First-principles data

Task: estimate the r2SCAN result for C₂Ga₂Mo₃V (P3m1).
Answer: D(E_F) 0.53 per eV per atom

Task: estimate the r²SCAN+rVV10 result for C₁₂H₁₂Br₆N₆Re (P-1).
Answer: electron occupation of the 1s subshell per hydrogen atom 0.5, normalized first moment of the occupied H 1s projected density of states about the VBM -6.49 eV, electron occupation of the 4p subshell per bromine atom 5.4 and normalized first moment of the occupied Br 4p projected density of states about the VBM -2.01 eV

Q: What does r²SCAN+rVV10 give for C₂HAg₂ClN₂S₂ (P2₁/c)?
A: The electron occupation of the 1s subshell per hydrogen atom is 0.7, the normalized first moment of the occupied H 1s projected density of states about the VBM is -8.18 eV, the electron occupation of the 3p subshell per sulfur atom is 4.1, the normalized first moment of the occupied S 3p projected density of states about the VBM is -4.21 eV, the electron occupation of the 3p subshell per chlorine atom is 5.7 and the normalized first moment of the occupied Cl 3p projected density of states about the VBM is -2.60 eV.

Task: estimate the r2SCAN result for Nb₂Rh₉Sc (P4/mmm).
Answer: intraband plasma frequency 5.38 eV, rms Fermi velocity ⟨v_F²⟩^(1/2) 5.15 ×10⁵ m/s, ρλ 9.26 ×10⁻¹⁶ Ω m², ħω_p,min 4.82 eV, max. plasma freq. 5.64 eV and resistivity–mean free path product along the best axis 8.37 ×10⁻¹⁶ Ω m²

Q: What does r2SCAN give for CaIr4As12 (Im-3)?
A: The mean Bader atomic volume of calcium is 13.8 Å³, the mean Bader atomic volume of iridium is 19.0 Å³ and the mean Bader atomic volume of arsenic is 19.0 Å³.

Q: What does r2SCAN give for Cs₃F₉NaPb₂ (P-3m1)?
A: The ε_1 at 633 nm is 1.6 and the imaginary permittivity ε″ at 633 nm is 0.42.

Q: What does r2SCAN give for Ag₂CaF₈Rh (P2/m)?
A: The T_Curie is 57 K, the molecular-field ordering temperature is 137 K, the paramagnetic Curie–Weiss temperature is 133 K and the width of the magnon spectrum is 465 meV.

Q: What does r²SCAN+rVV10 give for Ga₂SSeTe (Cc)?
A: The main component V_zz of the EFG tensor at Te is -24.9 ×10²¹ V/m², the EFG asymmetry parameter η at the Te site is 0.16, the main component V_zz of the EFG tensor at Se is -19.1 ×10²¹ V/m², the EFG asymmetry parameter η at the Se site is 0.08, the main component V_zz of the EFG tensor at S is -14.3 ×10²¹ V/m² and the EFG asymmetry parameter η at the S site is 0.58.